Q: What does ωB97M-V//ωB97X-D3(BJ) give for the gas-phase dissociative ionization e⁻ + Ir(CO)(CNMe) → Ir(CNMe)⁺ + CO + 2 e⁻ (CNMe: methyl isocyanide) (remark: not checked against measurements)?
A: The thermochemical threshold energy at 0 K is 9.37 eV.

Q: What does GGA-PBEsol give for CaBe₂Ge₂ (space group P4/nmm) (r2SCAN structure)?
A: The mean Fermi velocity is 11.7 ×10⁵ m/s.

Q: What does GGA-PBEsol give for a Mo-on-C substitution in 3C-SiC (space group F-43m) (charge +2, Mo relaxed off the site) (remark: from a small supercell, whose images affect the defect strongly)?
A: The on-site force constant of Mo (softest direction) is 15.2 eV/Å², the on-site force constant of Mo (intermediate direction) is 31.0 eV/Å² and the on-site force constant of Mo (stiffest direction) is 31.0 eV/Å².

Task: estimate the transition-state theory on rev-vdW-DF2//r2SCAN+rVV10 result for the reaction [C4H9S]* + HfCl4 → Cl* + [C4H9S]HfCl3 at a full inhibitor layer of butanethiol (bound by BuSH → C4H9S* + ½ H2; 5.6 per nm²), less one molecule per cell, on bare TiN(100) (1.78 nm² cell, gas at 10 Pa) (remark: not checked against measurements; from a constrained structure, not a true saddle; in the adsorbed product the ligand only bridges to the surface; other bonds change too; the constraint may raise the top; the products lie above the transition state; the reference layer relaxed to a lower form; with estimated vibrations).
Answer: log10 of the reverse rate constant in s⁻¹ (250 °C) 8.7

Q: What does r2SCAN ΔSCF give for a complex of a substitutional C impurity and F at an interstitial site in diamond cubic Si (space group Fd-3m) (charge -1, atom: F with 2 Si at 1.89 to 2.01 Å, part of the defect) (remark: such values missed their lab check, which had only other elements; one k-point can split like atoms by about 0.3 eV)?
A: The core-level F 1s binding-energy shift (relative to interstitial F at charge +1) is -3.73 eV, the initial-state part of the F 1s shift (relative to interstitial F at charge +1) is -3.08 eV and the final-state (screening) part of the F 1s shift (relative to interstitial F at charge +1) is -0.65 eV.

Task: estimate the HSE result for a Ga-on-Y substitution in cubic Y₂O₃ (on the 8a site with 6 O neighbours at a mean 2.28 Å) (remark: this charge state isn't settled).
Answer: distance from the Ga atom to its nearest neighbour, O (charge +4) 1.83 Å, displacement of the Ga atom from the lattice site (charge +4) 0.84 Å, distance from the Ga atom to its nearest neighbour, O (charge +3) 1.86 Å, displacement of the Ga atom from the lattice site (charge +3) 0.55 Å, distance from the Ga atom to its nearest neighbour, O (charge +2) 1.86 Å and displacement of the Ga atom from the lattice site (charge +2) 0.43 Å

Task: estimate the r²SCAN result for a-SiOC with 9% C and no H, with a single Na interstitial (charge +1, mean over cells) (remark: the glass is a bond-switching model).
Answer: Bader charge of Na (at the start of migration) 0.92 e, net spin moment (at the start of migration) 0 μB, distance from Na to its nearest atom (at the start of migration) 2.41 Å and strain energy of the glass (at the start of migration) 0.30 eV

Q: What does B2GP-PLYP-D3(BJ)//ωB97X-D3(BJ) give for the electron-impact fragmentation of MnCl(CO)₅ gas into the anion MnCl(CO)₄⁻ and the cation CO⁺ (remark: not checked against measurements; spin-contaminated)?
A: The thermochemical threshold energy at 0 K is 13.42 eV.

Task: estimate the r2SCAN with spin–orbit coupling + Boltzmann transport with a constant mean free path result for YPdZn (space group Pnma) (r2SCAN structure, axes b < a < c) (remark: not checked against measurements).
Answer: transverse orbital magnetoresistance Δρ/ρ (averaged over three axes, with field times mean free path at 100 T nm) 2.7 %, transverse orbital magnetoresistance Δρ/ρ (averaged over three axes, with field times mean free path at 1000 T nm) 63 %, longitudinal orbital magnetoresistance Δρ/ρ (averaged over three axes, with field times mean free path at 100 T nm) 0.81 % and longitudinal orbital magnetoresistance Δρ/ρ (averaged over three axes, with field times mean free path at 1000 T nm) 16 %

Q: What does HSE give for a complex of a C-on-Al substitution and an Al-site vacancy in α-Al₂O₃ (space group R-3c) (charge 0, spin 1, about C1 symmetry, nucleus: Al with 6 O at 1.89 to 1.95 Å, part of the defect, 3.71 Å from the atom with the most spin) (remark: the ground state is unsure; the isotropic part lacks core polarization)?
A: The principal ²⁷Al hyperfine value (smallest in size) is 0.28 MHz, the principal ²⁷Al hyperfine value (middle in size) is -0.38 MHz and the principal ²⁷Al hyperfine value (largest in size) is -0.39 MHz.

Q: What does r2SCAN+rVV10 give for the reaction Si-CH3 + HCl → Si-Cl + CH4 of one molecule with one Si-CH3 bond in a-SiC:H (42 at.% H, Si₄₀C₄₄H₆₀) (at one 1.89 Å bond picked for a low product, with the attacked Si bonded to 4 C, and the leaving C to 3 H and 1 Si at angles of 104°, 109° and 122° to the bond, at the transition state) (remark: the glass is a bond-switching model; the highest of 2 saddles)?
A: The Bader charge of the attacked Si is 2.74 e, the Bader charge of the leaving C is -0.74 e, the Bader charge of the molecule's Cl is -0.67 e and the Bader charge of the transferred H is 0.32 e.

Task: estimate the PBEsol ΔSCF on r2SCAN geometries result for an Al atom (bonded to 1 O at 1.85 Å and 7 Ti at 2.85 to 3.22 Å; in the electrode's outer plane) in a stack of Ti₃AlC(001)/a-HfO₂/Ti₃AlC(001) stack (remark: atoms' shifts narrowly missed their lab check; one small model of the interface; the stack's own moments are left out).
Answer: core-level Al 2p binding energy (from the Fermi level, calibrated to one measured line) 73.15 eV

Task: estimate the r2SCAN-D4//ωB97X-D3(BJ) result for the gas-phase dissociative ionization e⁻ + IrI(CO) → IrI⁺ + CO + 2 e⁻ (remark: not checked against measurements; a ground state's spin is unsure).
Answer: thermochemical threshold energy at 0 K 11.29 eV

Q: What does rev-vdW-DF2 give for SiH₃Br(ads) → SiH₂Br(ads) + H(ads) on the Mo(110) surface (remark: this method missed its lab check; it probably has a faster way to split; no saddle was found on the path)?
A: The energy of the proposed path's top above the adsorbed reactant is 0.00 eV and the energy of the proposed path's top relative to the gas-phase reactant is -2.54 eV.

Q: What does r2SCAN+rVV10 give for SiHCl₃ on the hydroxylated (001) facet of anatase-phase TiO₂ carrying 4.7 terminal OH groups per nm² (coverage 0.78 per nm², intact) (remark: not checked against measurements; distant slab atoms move, so it may depend on the cell's size; the real surface's reconstruction is left out)?
A: The adsorption energy (negative if bound) is -0.86 eV.

Task: estimate the r²SCAN result for an In atom (neighbours O at 2.08, 2.10, 2.18 and 2.35 Å; H at 1.78 Å; nearest metal Zn at 3.07 Å; 1.78 Å from the defect) at an O vacancy holding one H (charge 0; as H on metal; the missing O was bonded to 2 In and 2 Zn; nearest metals In at 2.0 Å, Zn at 2.0 Å, In at 2.2 Å, Zn at 2.7 Å and Ga at 3.6 Å) in In-Ga-Zn oxide (amorphous, 5:1:6 metal atomic ratio) (remark: not checked against measurements; a learned potential made the glass; this method's Ga and In couplings were 30 to 70% too small in two measured radicals; the isotropic part lacks core polarization; this form is never the stable one in HSE06).
Answer: isotropic ¹¹⁵In hyperfine coupling -115 MHz, principal ¹¹⁵In hyperfine value (smallest in size) -97.0 MHz, principal ¹¹⁵In hyperfine value (middle in size) -121 MHz and principal ¹¹⁵In hyperfine value (largest in size) -127 MHz

Q: What does r2SCAN-D4//ωB97X-D3(BJ) give for the gas-phase dissociative ionization e⁻ + PH(OMe) → P(OMe) + H⁺ + 2 e⁻ (remark: not checked against measurements)?
A: The thermochemical threshold energy at 0 K is 16.67 eV.

Q: What does binary-encounter-Bethe (BEB) theory on Hartree-Fock orbitals with an ωB97M-V threshold give for gaseous CuCp(OH2) (name: aqua(cyclopentadienyl)copper) (remark: not checked against measurements; Hartree-Fock's electronic state may differ from DFT's)?
A: The electron-impact ionization rate coefficient (Maxwellian electrons, kT = 2 eV) is 1.5e-15 m³/s, the electron-impact ionization rate coefficient (Maxwellian electrons, kT = 3 eV) is 6.9e-15 m³/s, the electron-impact ionization rate coefficient (Maxwellian electrons, kT = 5 eV) is 3e-14 m³/s and the electron-impact ionization rate coefficient (Maxwellian electrons, kT = 10 eV) is 1.2e-13 m³/s.

Task: estimate the DD-r2SCAN result for a Mn-on-Ga substitution in hexagonal GaN (net spin 2 μB at charge +2 and 3 μB at charge +1) (remark: from an extrapolated curve; such barriers missed their lab check, and real ones can be far lower).
Answer: classical capture barrier from the configuration-coordinate curves (electron capture at charge +2) 1.86 eV

Q: What does GGA-PBEsol give for P substituting for Si at the coincidence interface of C54 TiSi2(001) with Si-terminated 3C-SiC(111) (one solute atom per 0.59 nm², matched at 3:7 surface cells, rotated by 10.7°, SiC strained by 1.6% and 1%, with a the shortest axis and c the longest) (remark: the same calculation in r2SCAN missed its lab check; an idealized interface, with no sites tried inside the SiC)?
A: The Rice-Wang change in the work of separation per solute atom (negative if embrittling) (solute on the TiSi2 fracture surface) is -0.44 eV.

Q: What does transition-state theory on HSE06-D3(BJ)//r2SCAN+rVV10 (no better than guessing on published processes) give for the initial uptake of PCl3 with no inhibitor on Si0.5Ge0.5(100)-(2×1), with one Cl on each dimer atom versus amorphous SiO2 with 4.1 OH per nm² (precursor at 10 Pa) (remark: r2SCAN+rVV10 missed its lab check on sticking probabilities; first steps on ideal surfaces, not a film's selectivity; one patch of a glass that a learned potential made; the limits are for a further step that takes 1 s or no time; the slab has a lower form; this approach missed its lab check on selectivity)?
A: The lower limit of log10 of the uptake rate on Cl-terminated SiGe over that on SiO2 (400 °C) is -11.7, the lower limit of log10 of the uptake rate on Cl-terminated SiGe over that on SiO2 (500 °C) is -11.9, the lower limit of log10 of the uptake rate on Cl-terminated SiGe over that on SiO2 (600 °C) is -12.1, the upper limit of log10 of the uptake rate on Cl-terminated SiGe over that on SiO2 (400 °C) is -6.8, the upper limit of log10 of the uptake rate on Cl-terminated SiGe over that on SiO2 (500 °C) is -5.9 and the upper limit of log10 of the uptake rate on Cl-terminated SiGe over that on SiO2 (600 °C) is -5.3.

Task: estimate the r²SCAN result for a Ga atom (with a share of the trapped electrons; neighbours O at 1.85, 1.91 and 1.95 Å; nearest metal In at 2.75 Å; 1.55 Å from the defect) at an O vacancy (charge 0; the missing O was bonded to 2 In, 1 Ga and 1 Zn; nearest metals Ga at 1.6 Å, In at 1.7 Å, Zn at 2.1 Å, In at 2.5 Å and In at 3.5 Å) in In-Ga-Zn oxide (amorphous, 2:3:1 metal atomic ratio) (remark: not checked against measurements; a learned potential made the glass; with the core hole its sign may differ).
Answer: initial-state Ga 1s binding-energy shift (relative to its element's mean in the defect-free film) -0.01 eV and initial-state Ga 1s binding-energy shift (relative to the same atom without the defect) 0.16 eV

Q: What does r2SCAN on r2SCAN+rVV10 geometries give for a vacancy of Li at the 180° domain wall on (11-20) in R3c LiTaO3 (the Y wall, charge -1, defect at (0.25, 0.25, 0.25) of the non-polar parent's rhombohedral cell, one defect per 81 Å² of wall) (remark: not checked against measurements)?
A: The barrier for the same area of wall without the defect is 0.116 eV.

Q: What does RPBE give for Cl at an interstitial site in TiSi₂ (space group Fddd) (with a the shortest axis and c the longest) (remark: not checked against measurements; a host atom left its site as it relaxed)?
A: The formation energy relative to that of Cl's most stable site (extreme Ti-rich limit, where a native defect costs no energy) is 3.83 eV, the formation energy relative to that of Cl's most stable site (extreme Si-rich limit, where a native defect costs no energy) is 2.44 eV and the formation energy relative to that of Cl's most stable site (chemical potentials midway between their two extremes) is 2.99 eV.

Task: estimate the transition-state theory on r2SCAN+rVV10 result for the reaction N-H* + HfCp(OMe)3 → N-Hf(C5H5)(OMe)2* + MeOH (HfCp(OMe)3 = (cyclopentadienyl)trimethoxohafnium) on amorphous Si₃N₄ surface with 4.3 NH₂ nm⁻² and 4.3 NH nm⁻² (1.16 nm² cell, gas at 10 Pa) (remark: this method missed its lab check on sticking probabilities; its edge-sharing tetrahedra may be unusually reactive; one patch of a glass that a learned potential made; the slab has a lower form).
Answer: Arrhenius activation energy of the reaction from the adsorbed state (250 °C) 0.59 eV, log10 of the prefactor of the reaction from the adsorbed state in s⁻¹ (250 °C) 13.3, log10 of the rate constant of the reaction from the adsorbed state in s⁻¹ (250 °C) 7.6, log10 of the reverse rate constant in s⁻¹ (250 °C) 12.9 and log10 of the reaction probability per collision (250 °C) -3.9

Q: What does scalar-relativistic r2SCAN give for a pair of neutral K and Pb atoms in vacuum (lowest electronic state found, the interaction energy over the bare nuclei's repulsion) (remark: not checked against measurements; lacks spin-orbit coupling, which matters here)?
A: The screening function (2.8 Å apart) is -0.000134.

Task: estimate the B2GP-PLYP-D3(BJ)//ωB97X-D3(BJ) result for the gas-phase dissociation AlMe(CF3) → AlMe + CF3 (remark: not checked against measurements).
Answer: bond dissociation energy at 0 K 1.85 eV

Q: What does HSE06 on r2SCAN geometries give for an O atom (neighbours Ga at 1.84 Å (which has 3 O), Zn at 1.95 Å (4 O), Zn at 1.96 Å (4 O); 2.88 Å from the defect) at an O vacancy (charge +1; the missing O was bonded to 1 Ga and 2 Zn; nearest metals Ga at 1.8 Å, Zn at 2.0 Å, Zn at 2.7 Å, Zn at 2.8 Å and Zn at 2.8 Å) in amorphous Ga-Zn-O with Ga:Zn = 1:5 (remark: a learned potential made the glass; this form is never the stable one in HSE06)?
A: The net s spin on the atom (in its PAW sphere) is 0.005 electrons and the net p spin on the atom (in its PAW sphere) is 0.067 electrons.

Q: What does BEEF-vdW on rev-vdW-DF2 geometries give for an ordered monolayer of the thiol C11H22S (R-SH → RS* + ½ H2, R = undec-10-enyl) on bare Cu(111) (5.21 molecules per nm², 2 per cell) (remark: this kind of calculation missed its lab check; without the metal adatoms that real thiolates bind; such changes were mostly too negative)?
A: The change in work function on coating is -0.94 eV.

Task: estimate the r²SCAN result for interstitial H near the interface of amorphous Al2O3 on amorphous SiO2 (5.1 Å into the amorphous SiO2 from interface 1, bonded to 1 O at charge +1, bonded to 1 Si at charge -1, Fermi level at the VBM of amorphous Al2O3, against H2 molecules) (remark: one site in one model; not checked against measurements).
Answer: formation energy (charge 0) 2.27 eV

Task: estimate the r²SCAN result for polar orthorhombic (Pca21) ZrO2 with Y on 12.5% of the cation sites, Si on 6.25% of the cation sites and compensating vacancies on 3.12% of the O sites (stress-free, one quasi-random Zr26Y4Si2O62 cell, lowest unconstrained path found for polarization reversal in 32 formula units) (remark: not checked against measurements).
Answer: switching barrier 77.7 meV per formula unit

Q: What does transition-state theory on PBE0-D3(BJ) give for the gas-phase reaction W(NEt2)5 → WH(NEt2)4 + EtN=CHMe (remark: not checked against measurements)?
A: The log10 of the high-pressure rate constant in s⁻¹ (200 °C) is -4.6, the log10 of the high-pressure rate constant in s⁻¹ (300 °C) is -1.4 and the log10 of the high-pressure rate constant in s⁻¹ (400 °C) is 0.8.